Calculated properties

aqueous cleavage of the Si-N bond of Si(NH2)2-NH in the ring Si(NH2)2NH(SiH2NH) (a cluster model of silicon nitride) by F⁻, 3 further explicit waters, etchant at 1 mol/L, associative path / r2SCAN-D4/SMD//B3LYP-D4 (remark: this method missed its lab check; in ωB97M-V/SMD it lies below a neighboring minimum, so is no barrier from that side) / G(TS3, Si-N breaking + H transfer) − G(separated reactants) at 25 °C 6.0 kJ mol⁻¹
amorphous InGaZnO4 (a-InGaZnO4), O atom (bonded to 2 In and 1 Ga at 1.79 to 2.18 Å), defect-free, quenched sample 7 / HSE06 on r2SCAN geometries (remark: such values missed their lab check; a learned potential made the glass) / ¹⁷O quadrupole coupling C_Q (eQV_zz/h) 3.79 MHz
amorphous In-Ga-Zn-O (In:Ga:Zn = 4:2:3), O atom (bonded to 1 In, 1 Ga and 1 Zn; 2.87 Å from the defect) at an O vacancy holding two H (charge +2; as one H on metal and a hydroxyl; the missing O was bonded to 1 In, 1 Ga and 2 Zn; nearest metals Ga at 1.8 Å, Zn at 2.1 Å, In at 2.5 Å, Zn at 2.9 Å and Zn at 3.5 Å) / LAK on r2SCAN geometries (remark: such values missed their lab check; a learned potential made the glass) / ¹⁷O quadrupole coupling C_Q (eQV_zz/h) 5.28 MHz
amorphous In-Ga-Zn-O (In:Ga:Zn = 2:1:1), O atom (bonded to 1 In and 3 Zn; 2.99 Å from the defect) at an O vacancy holding one H (charge -1; as H on metal; the missing O was bonded to 1 In, 1 Ga and 1 Zn; nearest metals Zn at 1.9 Å, In at 2.2 Å, Ga at 2.4 Å, Ga at 3.0 Å and Ga at 3.4 Å) / HSE06 on r2SCAN geometries (remark: such values missed their lab check; a learned potential made the glass; metals trap two of the electrons, and in HSE06 such forms are almost never as stable as charge +1; includes a lasting rearrangement of the glass) / ¹⁷O quadrupole coupling C_Q (eQV_zz/h) -2.58 MHz
the (-401) twin boundary in β-Ga2O3 / DFT-r2SCAN / r_min(Ga–Ga) 2.95 Å / shortest Ga–O separation 1.80 Å / r_min(O–O) 2.55 Å
reaction Rh(hfac)(CO)2(g) + CH3CH(CH3)OH(g) → Rh(s) + 1/2 Hhfac(g) + CH3C(CH3)O(g) + CHF3(g) + 1/4 C2H4(g) + 3 CO(g), Hhfac: hexafluoroacetylacetone (enol), hfac: hexafluoroacetylacetonate / ωB97M(2) with measured sublimation enthalpies (remark: the same calculation in ωB97M-V missed its lab check) / change in enthalpy on reaction, ΔH, at 298 K 1.35 eV
fivefold-coordinated site on the α-AlF3 (01-12) surface, ligand transfer F* + Si(CH3)4 → CH3* + SiF(CH3)3, which hands CH3 to a top Al atom (originally bonded to 5 F), 1.92 nm² cell / r2SCAN+rVV10 (remark: this method missed its lab check on barriers) / intrinsic activation energy (relative to the adsorbed reactant) 1.27 eV / TS energy relative to separated reactants 0.33 eV / reverse activation barrier relative to the adsorbed products 0.93 eV / overall activation barrier including product desorption (maximum energy increase from any state to a subsequent one) 2.14 eV
reactant complex of the gas-phase reaction Si(CH3)2(N(CH3)2)2 + cyclo[OSiH2OSiH2OSiH2] → Si(CH3)2(N(CH3)2)(OSiH2OSiH2OSiH2N(CH3)2), singlet; second reactant: a molecular model of a siloxane ring of three Si; surface modeled: silica / PW6B95-D3(BJ)//ωB97X-D3(BJ) (remark: not checked against measurements) / H_rel (298 K, separated reactants as zero) -25.7 kJ mol⁻¹
gas-phase reaction between MoF6 and SiCl2 yielding the insertion product Mo(SiCl2F)F5 / PBE0-D3(BJ)//ωB97X-D3(BJ) (remark: the same calculation in ωB97M-V missed its lab check on activation energies) / enthalpy of activation at 298 K (singlet pathway, from separated reactants) 30.3 kJ mol⁻¹
a-SiO2 (4.1 OH/nm²), RuO4 adsorbed on a full inhibitor layer of benzotriazole (bound by benzotriazole + OH* → C6H4N3* + H2O; 2.1 per nm²), 1.45 nm² cell / r2SCAN+rVV10 (remark: not checked against measurements; one patch of a glass that a learned potential made; the slab has a lower form) / non-dissociative adsorption energy (negative if bound) -0.64 eV
amorphous Si3N4 surface with 4.3 NH2 nm⁻² and 4.3 NH nm⁻², H2 adsorbed on a full inhibitor layer of CF3COOH (bound by CF3COOH + NH2* → C2O2F3* + NH3; 3.4 per nm²), 1.16 nm² cell / transition-state theory on ωB97M-V//r2SCAN+rVV10 (remark: r2SCAN+rVV10 missed its lab check on layers' densities and losses; one patch of a glass that a learned potential made; the slab has a lower form) / Arrhenius activation energy for molecular desorption (250 °C) 0.04 eV / log10 k_des (k_des in s⁻¹) for desorption of the intact molecule at 150 °C 12.2 / log10 k_des (k_des in s⁻¹) for desorption of the intact molecule at 250 °C 12.3 / log10 k_des (k_des in s⁻¹) for desorption of the intact molecule at 350 °C 12.3 / log10 k_des (k_des in s⁻¹) for desorption of the intact molecule at 450 °C 12.3
the reactant complex of the gas-phase addition Ta((CH3)3CN)(N(CH3)2)3 + BH3 → TaH(BH2NC(CH3)3)(N(CH3)2)3, singlet / PBE0-D3(BJ)//ωB97X-D3(BJ) (remark: not checked against measurements) / H_rel (298 K, separated reactants as zero) -200.9 kJ mol⁻¹
nonpolar Pbcn phase of HfO2 with 12.5% of the cations replaced by Al, 6.25% by Ge and 3.12% of the O atoms removed for charge neutrality, stress-free, one quasi-random Hf26Al4Ge2O62 cell / r2SCAN+rVV10 / cell volume normalised by the number of cation sites 34.76 Å^3
formation of [WOF5(OH)]²⁻ and H⁺ from [WOF5]⁻ and H2O in water / PBE0-D3(BJ)/SMD//B3LYP-D4 with 12 explicit outer waters (remark: the same calculation in ωB97M-V/SMD missed its lab check; the method's mean absolute error on like measurements is 2.2 log units) / pKa (25 °C) 9.7
wurtzite Al0.75Sc0.25N with Ga on 16.7% of the cation sites, (0001) film at -2% biaxial strain, one quasi-random Al28Sc12Ga8N48 cell / DFT-PBEsol (remark: the same calculation in r2SCAN+rVV10 missed its lab check) / high-frequency dielectric constant perpendicular to the c axis 5.37 / optical dielectric constant along the c-axis 5.62
formation of the POBr⁺/O⁻ ion pair in electron collisions with free PO2Br molecules / PBE0-D3(BJ)//ωB97X-D3(BJ) (remark: not checked against measurements) / reaction threshold energy from thermochemistry at 0 K 14.04 eV
gas-phase reaction AlH2F → AlH2 + F / a collision-limit estimate on PBE0-D3(BJ) with Lindemann falloff (remark: not checked against measurements) / common logarithm of an upper bound to k in s⁻¹ at 300 °C, N2 bath gas at 100 Pa -44.4
LaAl2 (No. 227), point defect Al_La / DFT-r2SCAN / defect relaxation volume (96-site supercell) -7.5 Å^3 / Q_Bader(Al), antisite -0.19 e
aqueous conversion of [Zn(C6H4O2)2(H2O)]²⁻ (trigonal bipyramidal, singlet, ligand bound by 4 phenolic O) to [Zn(C6H4O2)2]²⁻ (tetrahedral, singlet, ligand bound by 4 phenolic O), balanced by liquid water; ligand, in any protonation state: catecholate / ωB97M-V/SMD//B3LYP-D4 with 12 explicit outer waters and a learned potential's vibrations (remark: not checked against measurements; unsure by about 10 kJ/mol) / standard Gibbs free energy change at 25 °C 4.0 kJ mol⁻¹
NiCl2(10-14) facet, reaction Ni* + 2 Cl* + H2(g) → Ni vacancy + NiHCl(g) + HCl(g) at a top Ni atom (originally bonded to 5 Cl), 1.44 nm² cell / HSE06-D3(BJ)//r2SCAN+rVV10 (remark: r2SCAN+rVV10 missed its lab check on which materials etch) / total reaction energy per atom removed 4.74 eV
B2 OsTi, r2SCAN structure / LAK / ρ₀λ product (constant mean free path approximation) 26.8 ×10⁻¹⁶ Ω m²
bare CoSi2(111), ending in a Si-Co-Si trilayer, Se atom (in HSe; bonded to H, and to Si and Co of the surface) of reacted H2Se (split into HSe (on Co and Si) and H (on Co)), coverage 0.91 per nm² / r2SCAN ΔSCF on r2SCAN+rVV10 geometries (remark: not checked against measurements; other products may be lower) / EB(Se 3d5/2) + Φ(adsorbate-free surface) − EB(Se 3d5/2 of Se bonded to 2 H in gas-phase H2Se) -2.25 eV / initial-state component of the Se 3d5/2 XPS chemical shift with respect to Se coordinated by 2 H in gaseous H2Se, after addition of the adsorbate-free substrate's work function 1.53 eV / Se 3d5/2 binding-energy shift due to final-state effects, relative to selenium bonded to 2 hydrogen atoms in gaseous H2Se, after adding the work function of the surface without adsorbates -3.78 eV
Cl/Si(100)-(2×1) (1 ML, one Cl per dimer atom), surface Si atom (bonded to 3 Si, and to I of the adsorbate; 1.9 Å below the adsorbate-free surface's top heavy atom) beside reacted HfI4 (split into ClHfI3 (with Cl from the slab, with no bond to the surface) and I (on Si)), coverage 0.85 per nm² / r2SCAN+rVV10 (remark: other products may be lower) / shortest Si-Si bond distance 2.36 Å / Si-Si bond length (max) 2.42 Å / length of the Si-I bond to the adsorbed species 2.45 Å
fcc Ir(111) / 1 atomic plane of rock-salt TiN(001) / fcc Ir(111) junction, listed from the bottom up, matched at 16:11:16 surface cells, strained by up to 2.4%, each crystal's close-packed rows turned from the last one's by 4° then 4°, the two leads aligned / DFT-PBEsol (remark: the same calculation in r2SCAN missed its lab check; an idealized interface) / Wad between the TiN and the upper Ir 2.51 J m⁻²
gas-phase dissociative electron attachment e⁻ + CF3C≡CH → CF3 + C2H⁻, parent molecule: 3,3,3-trifluoropropyne / PBE0-D3(BJ)//ωB97X-D3(BJ) (remark: not checked against measurements) / reaction threshold energy from thermochemistry at 0 K 2.37 eV
the reaction CH3CH2CH* → CH3CH2C* + H* on Ni/Si-terminated NiSi(111) / rev-vdW-DF2 (remark: not checked against measurements) / reaction energy with each species adsorbed separately 0.03 eV
monoclinic zirconium(IV) oxide (No. 14), point defect Cl_O, charge +2, spin 1/2, on the O site with 3 Zr at a mean 2.09 Å, about C1 symmetry, nucleus: Zr with 7 O at 2.06 to 2.30 Å and 1 Cl at 2.95 Å, 2.19 Å from the atom with the most spin / r2SCAN on HSE06 geometries (remark: this charge is never the stable one; the isotropic part lacks core polarization; in a test radical the isotropic part was over 25% off the all-electron value) / ⁹¹Zr anisotropic hyperfine coupling constant b (A∥ = a + 2b) 0.33 MHz
amorphous In-Ga-Zn-O (In:Ga:Zn = 1:2:1), O atom (neighbours Ga at 1.83 Å (which has 4 O), Ga at 1.85 Å (3 O); 2.67 Å from the defect) at interstitial H (charge -1; as H on metal; nearest metals Ga at 1.5 Å, Ga at 2.7 Å, In at 2.8 Å, Ga at 3.0 Å and Ga at 3.0 Å) / r2SCAN ΔSCF (remark: not checked against measurements; a learned potential made the glass; usually not the lowest form at this charge; includes a lasting rearrangement of the glass; without the cell's charged background, about 0.2 eV higher per unit of positive charge) / ΔBE(O 1s) relative to the O mean in the defect-free film -0.68 eV
m-hafnium(IV) oxide, point defect Co_Hf, net spin 3 μB at charge +2 and 2 μB at charge +1, in a metastable form at charge +1 / DFT-HSE06 (remark: the same atoms are lower as another defect; the spin is unsure; a real capture probably passes through an excited state; the host also self-traps holes; such barriers missed their lab check, and real ones can be far lower) / classical hole-capture energy barrier from the crossing of the configuration-coordinate curves, initial charge +1 0.09 eV
zinc-blende gallium monoarsenide, point defect Mo_i, with the pure elements as reservoirs / r2SCAN with HSE06 band edges (remark: a lower state may be missing; not checked against measurements) / defect formation energy E^f for a mid-gap Fermi level 3.67 eV / stable charge state q at midgap EF 1 e
otherwise H-covered Ge/Si(001)-(2×1) with 1 ML Ge, reaction SnH2* → Sn* + H2(g) (elimination from an adsorbed fragment; the group's H leaves with one of its own H atoms) bridging neighbouring atoms of two dimers in one row (Ge and Ge), 2.36 nm² cell / transition-state theory on rev-vdW-DF2//r2SCAN+rVV10 (remark: not checked against measurements) / common logarithm of the reaction rate constant over the barrier (s⁻¹) at T = 400 °C 3.6 / common logarithm of the reaction rate constant over the barrier (s⁻¹) at T = 600 °C 5.9 / common logarithm of the reaction rate constant over the barrier (s⁻¹) at T = 800 °C 7.3 / common logarithm of the reaction rate constant over the barrier (s⁻¹) at T = 1000 °C 8.3
amorphous MoO3 with 4.1 OH/nm² (model of the native oxide on Mo), reaction Ru(tmm)(CO)3 → Ru(tmm)(CO)2* + CO (Ru(tmm)(CO)3 = tricarbonyl(trimethylenemethane)ruthenium) at a full inhibitor layer of 3-hexyne (bound by hexyne + H* → C6H11*; 2.7 per nm²), 1.46 nm² cell / r2SCAN+rVV10 (remark: an unconfirmed saddle; one patch of a glass that a learned potential made) / reacting Ru···O separation at the transition state 2.47 Å / reacting Ru···C separation at the transition state 2.74 Å